## Si2N2O in Cmc21, Al on Si's site next to Al on Si's site, charge 0, spin 1, about C1 symmetry, nucleus: Si with 1 O at 1.61 Å and 3 N at 1.70 to 1.76 Å, 4.35 Å from the atom with the most spin
DD-PBE0 on HSE06 geometries results
N↑ − N↓ in the atom's Voronoi cell: -0.004 electrons

## zb-Al0.67Sc0.33N:Zn,Hf with Zn on 2.08% and Hf on 2.08% of cation sites, 0 GPa, Al30Sc16HfZnN48 quasirandom supercell, single configuration
r2SCAN+rVV10 results
remark: not checked against measurements
ΔE relative to wurtzite: 113.9 meV per formula unit

## SiO2 in P3121, mode I cleavage on (10-10), α-quartz-type
r2SCAN results
remark: this method missed its lab check; the slab may have begun to change phase, so it may depend on the thickness; may depend on the slab's thickness; leaves out plastic flow and lattice trapping
minimum Griffith mode-I fracture toughness over crack-front directions: 0.389 MPa m^0.5
highest mode-I Griffith critical stress intensity KG among all crack-front directions: 0.42 MPa m^0.5

## Y2O3 (bixbyite), (111) surface, no adsorbates, reaction Y(SCH3)2* + CH3SH(g) → Y(SCH3)3* + H* (on O) at a top Y atom (originally bonded to 5 O), periodic surface cell, 1.94 nm² in area
RPBE//r2SCAN+rVV10 results
remark: not checked against measurements; a state may be metastable
reaction energy of ligand uptake: -0.60 eV

## amorphous In-Ga-Zn oxide (In:Ga:Zn = 1:4:1), O atom (of a hydroxyl; neighbours Ga at 1.91 Å (which has 4 O), Ga at 1.93 Å (5 O); H at 0.983 Å; 0.98 Å from the defect) at interstitial H (charge +1; as a hydroxyl; nearest metals Ga at 2.4 Å, Ga at 2.4 Å, Ga at 2.8 Å, Zn at 2.9 Å and Ga at 3.0 Å)
r2SCAN with half a core hole results
remark: such values missed their lab check; a learned potential made the glass
ΔE_onset (O K-edge XAS, relative to the same atom without the defect): 1.48 eV
O K-edge XANES centroid shift (same atom, with defect minus without): 1.08 eV

## reaction AlH(CH3)2* → AlH(CH3)* + CH3* on Al-terminated Al3Ta(110) precovered with 3.6 N(CH3)2 per nm², slab area 1.4 × 10⁻¹⁴ cm² per cell
harmonic transition-state theory on optB88-vdW//rev-vdW-DF2 results
remark: the same calculation in rev-vdW-DF2 missed its lab check on clean surfaces' barriers; the layer rearranges into a higher form than its reference, and a lower one may exist; any barrier to entering the layer is left out; only an estimate, as no saddle converged
log10 γ (reaction probability per gas-phase collision with the surface, no blocking by the layer, 300 °C): -0.2

## amorphous gallium-zinc oxide (1:1 Ga:Zn), H atom (neighbours Ga at 1.65 Å (which has 2 O), Zn at 1.73 Å (3 O); nearest O at 2.62 and 2.63 Å) at an O vacancy holding one H (charge -1; as H on metal; the missing O was bonded to 2 Ga and 1 Zn; nearest metals Ga at 1.2 Å, Ga at 1.7 Å, Zn at 2.7 Å, Ga at 3.5 Å and Zn at 3.6 Å)
HSE06 on r2SCAN geometries results
remark: such values missed their lab check, which had only other elements; a learned potential made the glass; metals trap two of the electrons
²H quadrupole coupling constant C_Q: 0.082 MHz
η (EFG): 0.25

## a-In–Ga–Zn–O with cation ratio In:Ga:Zn = 5:1:6, metal with a share of the trapped electrons at an O vacancy (charge 0)
LAK ΔSCF on r2SCAN geometries results
remark: not checked against measurements; a learned potential made the glass; some sites may ionize in a larger cell; some sites include a lasting rearrangement of the glass
Zn 2p CLS (min. of 9 Zn sites, site BE minus average Zn BE in the defect-free film): -0.32 eV
Zn 2p core-level binding energy shift relative to the Zn average in the defect-free film (maximum over 9 sites where the atom is Zn): 0.56 eV
1σ spread of the Zn 2p core-level binding-energy shift over 9 sites where that atom is Zn: 0.30 eV